First-principles data

[PBEsol] IrAl (space group Pm3̄m), O atoms randomly occupying interstitial sites, N_defects/N_sites = 6.1/100 (remark: a cell changed shape, which a film might not allow; not fully relaxed): shortest O–O distance = 2.39 Å, minimum O–Al nearest-neighbor distance = 1.76 Å, minimum O–Ir nearest-neighbor distance = 2.01 Å, shortest Al–Al distance = 2.71 Å, minimum Al–Ir nearest-neighbor distance = 2.37 Å, shortest Ir–Ir distance = 2.70 Å
[PBEsol] Al₃Nb (space group I4/mmm), O atoms randomly occupying interstitial sites, D0_22 phase, defect concentration 3.1 per 100 lattice sites: shortest O–O distance = 2.51 Å, minimum O–Nb nearest-neighbor distance = 2.11 Å, minimum O–Al nearest-neighbor distance = 1.82 Å, shortest Nb–Nb distance = 3.77 Å, minimum Nb–Al nearest-neighbor distance = 2.64 Å, shortest Al–Al distance = 2.60 Å
[PBEsol] Ta (space group Im3̄m), O atoms randomly occupying interstitial sites, N_defects/N_sites = 12.0/100: shortest O–O distance = 2.37 Å, minimum O–Ta nearest-neighbor distance = 1.94 Å, shortest Ta–Ta distance = 2.58 Å
[PBEsol] ZrN (space group Fm-3m), randomly placed O atoms on N sites, 2.9 per 100 lattice sites, or 6% of the N sites: shortest O–O distance = 3.16 Å, minimum O–N nearest-neighbor distance = 3.17 Å, minimum O–Zr nearest-neighbor distance = 2.27 Å, shortest N–N distance = 3.19 Å, minimum N–Zr nearest-neighbor distance = 2.20 Å, shortest Zr–Zr distance = 3.11 Å
[PBEsol] amorphous Mo80O20, melt-quenched (remark: a learned potential made the glass): shortest O–O distance = 2.33 Å, d_min(O–Mo) = 1.95 Å, shortest Mo–Mo distance = 2.36 Å
[PBEsol] Co (space group P63/mmc), randomly placed interstitial O atoms, 6.2 per 100 lattice sites, begun with parallel moments: shortest O–O distance = 2.41 Å, minimum O–Co nearest-neighbor distance = 1.86 Å, shortest Co–Co distance = 2.24 Å
[PBEsol] CoSi2 (space group Fm-3m), randomly placed interstitial O atoms, 5.8 per 100 lattice sites (remark: not fully relaxed): shortest O–O distance = 2.53 Å, minimum O–Co nearest-neighbor distance = 1.80 Å, minimum O–Si nearest-neighbor distance = 1.66 Å, shortest Co–Co distance = 3.51 Å, minimum Co–Si nearest-neighbor distance = 2.13 Å, shortest Si–Si distance = 2.33 Å
[PBEsol] TiSi₂ (space group Fddd), O atoms randomly occupying interstitial sites, N_defects/N_sites = 2.9/100 (remark: the interstitials may not be on their most stable site): shortest O–O distance = 2.56 Å, minimum O–Ti nearest-neighbor distance = 2.16 Å, minimum O–Si nearest-neighbor distance = 1.69 Å, shortest Ti–Ti distance = 3.05 Å, minimum Ti–Si nearest-neighbor distance = 2.43 Å, shortest Si–Si distance = 2.31 Å
[PBEsol] TaN (space group Fm3̄m), random substitution of nitrogen by oxygen, defect-to-lattice-site ratio 2.9:100, corresponding to 6% of the nitrogen positions (remark: the perfect host distorts too): shortest O–O distance = 2.62 Å, minimum O–N nearest-neighbor distance = 2.60 Å, minimum O–Ta nearest-neighbor distance = 2.04 Å, shortest N–N distance = 2.77 Å, minimum N–Ta nearest-neighbor distance = 2.06 Å, shortest Ta–Ta distance = 2.68 Å
[PBEsol] TiAl (space group P4/mmm), randomly placed interstitial O atoms, 2.9 per 100 lattice sites: shortest O–O distance = 2.76 Å, minimum O–Al nearest-neighbor distance = 1.82 Å, minimum O–Ti nearest-neighbor distance = 2.02 Å, shortest Al–Al distance = 2.73 Å, minimum Al–Ti nearest-neighbor distance = 2.65 Å, shortest Ti–Ti distance = 2.75 Å